Crystal & Space group & Case & Functional & Result \\
\hline
SnGeSi & Cm & +2.4% biaxial strain in the (100) plane & PET-OMat-S (machine-learned potential) & energy relative to the unstrained cell 9.382 meV/atom; mean in-plane stress, positive in tension 2.338 GPa \\
In4Ga2P3As3 & Cm & -3% biaxial strain in the (001) plane & LDA & energy relative to the unstrained cell 19.88 meV/atom; mean in-plane stress, positive in tension -4.389 GPa \\
TiTaCoAl3 & Amm2 & +1.5% biaxial strain in the (010) plane & PET-OMat-S (machine-learned potential) & energy relative to the unstrained cell 3.371 meV/atom; mean in-plane stress, positive in tension 2.324 GPa \\
ordered CsCl$_{0.25}$Br$_{0.75}$ & Cmmm, #65 & -0.5% biaxial strain in the (001) plane & PET-MAD-S 1.6 (machine-learned potential) & energy relative to the unstrained cell 0.227 meV/atom; mean in-plane stress, positive in tension -0.175 GPa \\
SnGe7Si4 & Cm & -1.5% biaxial strain in the (010) plane & GFN1-xTB (tight binding) & energy relative to the unstrained cell 4.626 meV/atom; mean in-plane stress, positive in tension -2.025 GPa \\
ordered Sn$_{0.25}$Ge$_{0.75}$ & P$\bar{3}$m1, #164 & +1.5% biaxial strain in the (0001) plane & PBEsol & energy relative to the unstrained cell 4.944 meV/atom; mean in-plane stress, positive in tension 1.922 GPa \\
NaBaCeAsO6 & F-43m & -1.5% biaxial strain in the (001) plane & PET-OMat-S (machine-learned potential) & energy relative to the unstrained cell 5.785 meV/atom; mean in-plane stress, positive in tension -4.584 GPa \\
calcium sulfate (CaSO$_{4}$) & F$\bar{4}$3m, #216 & +1% uniaxial strain along [001] & PBE & energy relative to the unstrained cell 0.086 meV/atom; uniaxial stress, positive in tension 0.101 GPa \\
rhodium silicide (RhSi) & P2$_{1}$/c, #14 & -2.25% biaxial strain in the (001) plane, other dimensions held & PET-OMAD-S (machine-learned potential) & energy relative to the unstrained cell 24.07 meV/atom; mean in-plane stress, positive in tension -14.01 GPa \\
LiBSe$_{2}$ & P3m1, #156 & +3% biaxial strain in the (0001) plane, other dimensions held & LDA & energy relative to the unstrained cell 13.24 meV/atom; mean in-plane stress, positive in tension 3.919 GPa \\
MoReS$_{2}$Te$_{2}$ & - & free-standing 2D crystal, +2.4% uniaxial strain along a shortest lattice vector, other dimensions held & PET-OMAD-S (machine-learned potential) & energy relative to the unstrained cell 4.537 meV/atom; uniaxial stress, positive in tension 1.920 N/m \\
quartz (silica) & P3$_{1}$21, #152 & +1% biaxial strain in the (11-20) plane & non-SCC DFTB (tight binding) & energy relative to the unstrained cell 0.559 meV/atom; mean in-plane stress, positive in tension 0.729 GPa \\